DFT results

Task: estimate the rev-vdW-DF2 result for interstitial nitrogen beneath the stepped Ru(10-15) surface (1.0 × 10¹⁴ N atoms/cm², most stable position down to a depth of 2.15 Å).
Answer: vibrational frequency of N in the fixed host (lowest of three modes) 299 cm⁻¹, vibrational frequency of N in the fixed host (middle of three modes) 536 cm⁻¹ and vibrational frequency of N in the fixed host (highest of three modes) 766 cm⁻¹

Task: estimate the rev-vdW-DF2 result for atomic N on the Si-terminated MnP-type RhSi(011) surface (axes b < a < c, the most weakly bound atom of an adsorbed layer of 5.1 N atoms/nm² (4 per cell), with the others left on the surface, most stable site) (remark: metastable, as a structure with another adatom moved lies lower).
Answer: vibrational frequency of N in the fixed host (lowest of three modes) 196 cm⁻¹, vibrational frequency of N in the fixed host (middle of three modes) 419 cm⁻¹ and vibrational frequency of N in the fixed host (highest of three modes) 737 cm⁻¹

Q: What does rev-vdW-DF2 give for the transition state for diffusion of N into the Si/Ti-terminated C54-TiSi2(131) surface (axes a < b < c, 1.4 N atoms/nm², between its most stable site on the surface and that up to 2.15 Å deep)?
A: The vibrational frequency of N in the fixed host (lower of two modes across the path) is 341 cm⁻¹ and the vibrational frequency of N in the fixed host (higher of two modes across the path) is 720 cm⁻¹.